DFT (r2SCAN) predicts that Ni₃RuGa₄ (No. 123) has a Vzz(Ru) of 3.52 ×10²¹ V/m², a ηQ(Ru) of 0.00, an unsigned quadrupole coupling constant (QCC) of Ru of 39.2 MHz and a frequency of the uppermost Ru NQR line of 11.8 MHz.

r2SCAN+U gives Cs₂NpBr₂Cl₄ (No. 139) an unsigned quadrupole coupling constant (QCC) of Br of 60.7 MHz, a frequency of the uppermost Br NQR line of 30.3 MHz, a Vzz(Cl) of 3.17 ×10²¹ V/m², a ηQ(Cl) of 0.01, an unsigned quadrupole coupling constant (QCC) of Cl of 6.26 MHz and a frequency of the uppermost Cl NQR line of 3.13 MHz.

DFT (r2SCAN) predicts that Rh₂CuGa (No. 225) has a Ga 4p orbital occupancy per atom of 2.2 and a gallium 4p band centre (filled states only, Fermi level at zero) of -3.77 eV.

DFT (r2SCAN) predicts that TiNbMoZn (P4mm) has an interband ε2 at 0.5 eV of 60, an interband ε2 at 0.75 eV of 47, an interband ε2 at 1 eV of 39, an interband ε2 at 1.25 eV of 33, an interband ε2 at 1.5 eV of 32 and an interband ε2 at 2 eV of 24.

DFT (r2SCAN) predicts that WNi₂Ir (No. 59) has a dip position in the reflection spectrum of 700 nm and a reflectivity at the dip wavelength of 59 %.

r2SCAN shifted to the HSE06 gap gives Y2BeO4 (Pnma) a long-wavelength refractive index of 1.83, an electronic contribution to the dielectric constant of 3.35, a 589 nm refractive index of 1.85, a long-wavelength refractive-index anisotropy of 0.032, a birefringence at 589 nm of 0.033 and an Abbe number of 50.

r2SCAN+U predicts that NaIn₂UCl₆ (No. 146) has a shortest U–Cl distance of 2.76 Å, a shortest Na–Cl distance of 2.77 Å and a shortest In–Cl distance of 3.14 Å.

DFT (r2SCAN) gives Ta₄Rh₅In (No. 123) an atomic volume of 15.8 Å3/atom.

DFT (r2SCAN) gives Ca₁₂Ni₆Ga (No. 204) an atomic volume of 26.5 Å3/atom.

DFT (r2SCAN) predicts that FrAsBrF3 (C2/m) has an electron effective mass me* along the b direction of 1.5 mₑ, an electron effective mass in a direction tilted 6 degrees from the perpendicular to the ab plane of 2.3 mₑ and an effective electron mass at 6° to the a direction of 6.2 mₑ.

DFT (r2SCAN) gives LaPuZn₂As₂O₂ (No. 99) an atomic volume of 18.5 Å3/atom.

DFT (r2SCAN) gives ZrCoNiZn (No. 216) an elastic constant C11 of 212 GPa, an elastic constant C12 of 121 GPa and an elastic constant C44 of 79.9 GPa.

DFT (r2SCAN) predicts that Sc₂PdPt (No. 225) has a shortest Sc–Pd distance of 2.85 Å and a shortest Sc–Pt distance of 2.85 Å.

r2SCAN+rVV10 gives RuS3Cl8 (P-1) a VB1–VB2 splitting of 0.02 eV.

DFT (r2SCAN) predicts that CuAuGa (P42/mmc) has a worst-axis resistivity scaling figure of merit ρ0 × λ of 13.7 ×10⁻¹⁶ Ω m².

r2SCAN shifted to the HSE06 gap gives Ca₂CuP (No. 11) a long-wavelength refractive index of 3.96, an electronic contribution to the dielectric constant of 15.7, a 589 nm refractive index of 3.32, a long-wavelength refractive-index anisotropy of 0.494, a birefringence at 589 nm of 1.790 and a threshold energy for direct absorption of 1 per micrometer of 0.63 eV.

r2SCAN+rVV10 gives Y₂SnCl₈ (No. 12) a m*e (∥ layers) of 1.3 mₑ, a conduction-band density-of-states effective mass of 1.4 mₑ, a CB effective density of states at 300 K of 4.3e+19 per cm³, a spacing of the two lowest CBs of 0.34 eV, an effective mass of holes of 3.0 mₑ and a hole effective mass parallel to the layers of 2.7 mₑ.

r2SCAN+rVV10 gives K₃Pb₂PaTe₆ (No. 12) a ΔHf of -1.02 eV/atom.

GW (G₀W₀@r2SCAN) gives RuGa₃ (No. 136) a calculated electronic band gap of 0.79 eV.

DFT (r2SCAN) gives Pd₈ZnP₂ (No. 12) an average atomic basin volume of palladium from Bader analysis of 15.8 Å3, an average atomic basin volume of zinc from Bader analysis of 12.1 Å3 and an average atomic basin volume of phosphorus from Bader analysis of 11.8 Å3.

hybrid DFT (HSE06) gives BaAsSe₃ (No. 14) a calculated minimum direct band gap of 2.55 eV and a calculated fundamental gap including spin–orbit effects of 2.40 eV.

DFT (r2SCAN) predicts that LiCaP (No. 62) has an elastic constant C11 of 121 GPa, an elastic constant C12 of 22.6 GPa, an elastic constant C13 of 19.8 GPa, an elastic constant C22 of 124 GPa, an elastic constant C23 of 43.0 GPa and an elastic constant C33 of 63.4 GPa.

hybrid DFT (HSE06) predicts that RbKAgF₆ (No. 8) has a calculated electronic band gap of 2.14 eV.

r2SCAN+rVV10 gives K₃AuS₂ (No. 167) a ΔHf of -1.11 eV/atom.

DFT (r2SCAN) gives EuBiO₂I (No. 11) a magnetic polarization J of 0.67 T.

r2SCAN+U+rVV10 gives CsYMnCl₆ (No. 149) a mean energy of the filled chlorine 3p states measured from the valence band edge of -2.00 eV.

DFT (r2SCAN) predicts that Fr2ReF7 (C2/c) has a size of the spin moment per rhenium atom with spin-orbit interaction included of 0.96 Bohr magnetons and a net spin moment with SOC of 1.96 μB per formula unit.

r2SCAN+rVV10 shifted to the HSE06 gap gives SrY2S4 (Cmcm) an index of refraction along a at a wavelength of 589 nm of 2.48, an index of refraction along b at a wavelength of 589 nm of 2.46 and an index of refraction along c at a wavelength of 589 nm of 2.44.

r2SCAN+rVV10 predicts that KPaP₂ (No. 166) has an in-plane (ab) electron effective mass of 6.5 mₑ and an effective mass of electrons along the crystallographic c axis of 2.6 mₑ.

DFT (r2SCAN) predicts that PtSi₄P₄ (No. 1) has an atomic volume of 17.9 Å3/atom.

r2SCAN+rVV10 predicts that RbReCl₆ (No. 15) has a size of the spin moment per rhenium atom with spin-orbit interaction included of 1.20 Bohr magnetons and a net spin moment with SOC of 1.94 μB per formula unit.

DFT (r2SCAN) predicts that breithauptite (nickel monoantimonide) (No. 194) has a dip position in the reflection spectrum of 450 nm and a reflectivity at the dip wavelength of 34 %.